1. a-InGaZnO4 model prepared by cooling at 270 K/ps, O atom (bonded to 1 In, 1 Ga and 1 Zn; 3.10 Å from the defect) at an O vacancy (charge 0; the missing O was bonded to 1 In, 1 Ga and 2 Zn; nearest metals Zn at 1.8 Å, Ga at 1.9 Å, In at 2.0 Å, Zn at 2.5 Å and Zn at 3.7 Å): LAK on r2SCAN geometries (remark: such values missed their lab check; a learned potential made the glass; the sign means little, as η is near 1) oxygen-17 quadrupolar coupling C_Q -3.87 MHz